DFT (r2SCAN) run on AlB2-type scandium diboride, under biaxial strain of +1.6% in the (0001) plane, other dimensions fixed finished: density of states within about 0.2 eV of the Fermi level = 0.279 states/eV per atom, mean Fermi velocity = 6.246 10⁵ m/s, energy relative to the unstrained cell = 7.863 meV/atom, mean in-plane stress, positive in tension = 8.471 GPa
DFT-LDA run on Ga₂SSe₂ [Imm2] (remark: doubtful: it includes the strain energy of another functional's geometry) finished: formation energy = -0.6 eV/atom